DFT results

* In3GaAs4 [Amm2, No. 38], B dopant on a Ga site, 1 in 4: LDA (remark: doubtful: it includes the strain energy of another functional's geometry) substitution energy 1.98 eV
* naquite (FeSi), W dopant on a Fe site, 1 in 16: LDA (remark: doubtful: it includes the strain energy of another functional's geometry) substitution energy 1.83 eV